Calculated properties

| Crystal | Space group | System | Method | Remark | Result | experiment |
|---|---|---|---|---|---|---|
| IrB2 (iridium diboride) | Pmmn | - | MS2 | - | density of states within about 0.4 eV of the Fermi level 0.268 states/eV per atom | - |
| fluorite-type Ga2Pt | - | uniaxial strain ∥ [001]: +1% | DFT (r2SCAN) | - | density of states within about 0.2 eV of the Fermi level 0.355 states/eV per atom; mean Fermi velocity 11.27 10⁵ m/s; Drude plasma energy (mean over directions) 8.499 eV; Drude plasma energy (in the basal plane) 8.419 eV; Drude plasma energy (along c) 8.656 eV; resistivity times mean free path, ρλ (mean over directions) 8.101 10⁻¹⁶ Ω m² | - |
| Mg2Cd | C2/c | - | PET-OMAD-S (machine-learned potential) | - | formation energy -0.09 eV/atom | - |
| hexagonal La2O3 | P-3m1 | +3% uniaxial strain along [11-20], other dimensions held | r2SCAN+D3(BJ)-ATM | - | computed band gap 4.08 eV | unstrained La2O3 (P-3m1): band gap = 6.0 eV (approximate) |
| Rh2CuInB (rhodium copper indium boride) | P4/mmm | - | DFT (r2SCAN) | - | density of states within about 0.2 eV of the Fermi level 0.244 states/eV per atom; Drude plasma energy (mean over directions) 4.625 eV; Drude plasma energy (in the basal plane) 3.954 eV; Drude plasma energy (along c) 5.736 eV; resistivity times mean free path, ρλ (mean over directions) 15.92 10⁻¹⁶ Ω m²; resistivity times mean free path, ρλ (in the basal plane) 21.70 10⁻¹⁶ Ω m² | - |
| YAuSe2 (yttrium gold selenide) | C2/m | - | DFT (r2SCAN) | - | formation energy -1.33 eV/atom | - |
| In2Ag2SnSb | P4mm | - | DFT (LDA) | - | computed band gap 0.00 eV | - |
| YTi2Al6 intermetallic | P6/mmm | - | MACE-MPA-0 (machine-learned potential) | without LO-TO splitting | highest zone-center phonon frequency 438 cm-1 | - |
| HLuSe | P-6m2 | - | TM | doubtful: the cell isn't fully relaxed | volume 15.3 Å³/atom | - |
| FH3Na4 | I4/mmm | - | SevenNet-0 (machine-learned potential) | - | elastic constant C44 16.74 GPa; Poisson's ratio (Hill average) 0.204; longitudinal speed of sound in a polycrystal 5.089 km/s; transverse speed of sound in a polycrystal 3.103 km/s; elastic Debye temperature 426.9 K | - |
| CsCl-type rubidium iodide | Pm-3m | - | PET-OMAD-S (machine-learned potential) | - | energy relative to the rocksalt structure 19.32 meV/atom | - |
| BBa3O3P | P63/mmc | - | hybrid DFT (HSE06) | - | computed band gap 2.30 eV | - |